At the HSE06 level, interstitial W in cubic SrTiO3 (Pm-3m) shows a nearest-neighbour W–O distance, charge state +3 of 1.94 Å.